Simulation summary

Formula & System & Method & Remark & Energy of the highest occupied electronic state in the slab's upper half, with the vacuum level at zero [eV] & LUMO level of the upper half of the slab relative to vacuum [eV] \\
\hline
Ge(100)-(2×1), with one Cl on each dimer atom, after adsorbing 0.8 O per nm² & 1.28 nm² cell & HSE06//r2SCAN+rVV10 & a rebuilt layer, which a real surface needn't reach; r2SCAN+rVV10 missed its lab check on level shifts & -6.70 & -4.95 \\
initially bare α-Al2O3(1-102), after replacing 4.1 O per nm² by 2 F each & 1.22 nm² cell & r2SCAN+rVV10 & a rebuilt layer, which a real surface needn't reach & -8.32 & -2.83 \\
fluorinated anatase TiO2(101), with 5.2 terminal F and 5.2 bridging F per nm², after replacing 3.4 O per nm² by 2 F each & 1.16 nm² cell & r2SCAN+rVV10 & a rebuilt layer, which a real surface needn't reach & -9.74 & -6.89 \\
GaN(0001), with NH2 on three in four of the top Ga atoms and NH3 on the rest, after adsorbing 3.8 HCl per nm² & 1.05 nm² cell & HSE06//r2SCAN+rVV10 & a rebuilt layer, which a real surface needn't reach; the polar slab has an unscreened field & -6.94 & -2.92 \\
hydroxylated MgO(111) with 6.6 of its 13.1 bridging OH groups per nm² replaced by F & lateral cell area of 0.92 nm² & r2SCAN+rVV10 & - & -5.70 & -0.56 \\